Crystal	Case	Functional	Remark	Result
short-circuited Mo(110)/wurtzite Al0.67Sc0.33N(0001)/Mo(110) capacitor	8 cation planes thick, ordered alloy with zigzag chains of the rarer cation, bcc Mo strained to fit the film, abrupt single-domain model, with Ru in place of the metal of the electrode's first plane at its top interface, polarized toward the top interface	PBEsol on r²SCAN+rVV10 geometries	not checked against measurements; an electrode reconstructed	out-of-plane electric field in the film (negative if it opposes the polarization) 1.5 MV/cm
m-phase (P21/c) ZrO2(001) capacitor with Pt(110) top and bottom electrodes shorted together	8 cation planes, film clamped to the polar phase's lattice, twofold axis a along the polar phase's long axis, fcc Pt strained to the film, abrupt single-domain model	RPBE on r²SCAN+rVV10 geometries	not checked against measurements; the electrode is strained by up to 5.3%; an electrode reconstructed	out-of-plane electric field in the film (magnitude) 0.8 MV/cm
shorted metal-ferroelectric-metal structure of Pca2_1 Hf0.5Zr0.5O2(001) with Ti-terminated TiN(111) as top and bottom electrodes	tFE = 8 cation layers, ordered cations, B1-TiN strained to the FE lattice, abrupt monodomain model, P vs. cubic fluorite	LDA on r²SCAN+rVV10 geometries	not checked against measurements; the film became distorted at an interface	out-of-plane electric field in the film (negative if it opposes the polarization) -2.6 MV/cm
shorted metal-ferroelectric-metal structure of Pca2_1 Hf0.5Zr0.5O2(001) with Al(111) as top and bottom electrodes	ferroelectric: ordered alloy, 8 cation layers, single domain, electrodes: FCC Al strained to the ferroelectric, interfaces: abrupt, polarization reference: cubic fluorite	RPBE on r²SCAN+rVV10 geometries	not checked against measurements; the electrode is strained by up to 6.9%	out-of-plane electric field in the film (negative if it opposes the polarization) 1.0 MV/cm
shorted metal-ferroelectric-metal structure of Pca2_1 Hf0.5Zr0.5O2(001) with W(110) as top and bottom electrodes	8 cation planes thick, ordered alloy, bcc W strained to fit the film, abrupt single-domain model, polarization counted from cubic fluorite, with Mg in place of all the outermost cations and 1 O removed for each outermost cation at its top interface, polarized toward the top interface	PBEsol on r²SCAN+rVV10 geometries	not checked against measurements; the film became distorted at an interface	out-of-plane electric field in the film (negative if it opposes the polarization) 4.1 MV/cm
Pca21 HfO2(001) capacitor with VO2-terminated SrVO3(001) electrodes under short-circuit boundary conditions	8 cation layers thick, cubic perovskite SrVO3 electrodes strained to the film, abrupt single-domain model, P relative to cubic fluorite	LDA on r²SCAN+rVV10 geometries	not checked against measurements; the electrode is strained by up to 7.2%; an electrode reconstructed; sensitive to spin	out-of-plane electric field in the film (negative if it opposes the polarization) 4.6 MV/cm
shorted metal-ferroelectric-metal structure of Pca2_1 HfO2(001) with W(110) as top and bottom electrodes	8 cation planes thick, bcc W strained to fit the film, abrupt single-domain model, polarization counted from cubic fluorite, with 1/2 O added and 1/2 H added for each outermost cation at its top interface, polarized away from the top interface	TASK on r²SCAN+rVV10 geometries	not checked against measurements	out-of-plane electric field in the film (negative if it opposes the polarization) 1.6 MV/cm
shorted metal-ferroelectric-metal structure of Pca2_1 Hf0.5Zr0.5O2(001) with Ag(111) as top and bottom electrodes	ferroelectric: ordered alloy, 8 cation layers, single domain, electrodes: FCC Ag strained to the ferroelectric, interfaces: abrupt, polarization reference: cubic fluorite	RPBE on r²SCAN+rVV10 geometries	not checked against measurements	out-of-plane electric field in the film (negative if it opposes the polarization) 3.0 MV/cm
a shorted capacitor of polar (Pca21) HfO2 (111) between Ru(0001) electrodes	8 cation planes thick, hcp Ru strained to fit the film, abrupt single-domain model, polarization counted from cubic fluorite	LDA on r²SCAN+rVV10 geometries	not checked against measurements	out-of-plane electric field in the film (negative if it opposes the polarization) 1.0 MV/cm
tetragonal P4mm BaTiO3(001) slab between two TiC(001) contacts held at the same potential	thickness 17 cation planes, BaO-terminated, rock-salt TiC electrodes strained to the film's lattice, abrupt monodomain model	PBEsol in Quantum ESPRESSO on r²SCAN+rVV10 geometries	not checked against measurements; the electrode is strained by up to 8.2%; carriers spilled into the film in r2SCAN+rVV10, so barriers and fields reflect a pinned band edge, not the interface	out-of-plane electric field in the film (negative if it opposes the polarization) 0.7 MV/cm
shorted metal-ferroelectric-metal structure of Pca2_1 ZrO2(001) with Ru(0001) as top and bottom electrodes	single-domain film of 8 cation planes, atomically sharp contacts to hcp ruthenium strained to match it, polarization with respect to the cubic fluorite phase	LDA on r²SCAN+rVV10 geometries	not checked against measurements; the electrode is strained by up to 5.5%	out-of-plane electric field in the film (negative if it opposes the polarization) 2.5 MV/cm
shorted metal-ferroelectric-metal structure of Pca2_1 Hf0.5Zr0.5O2(001) with Pd(110) as top and bottom electrodes	ferroelectric: ordered alloy, 8 cation layers, single domain, electrodes: FCC Pd strained to the ferroelectric, interfaces: abrupt, polarization reference: cubic fluorite	PBEsol on r²SCAN+rVV10 geometries	not checked against measurements; an electrode reconstructed	out-of-plane electric field in the film (negative if it opposes the polarization) 2.8 MV/cm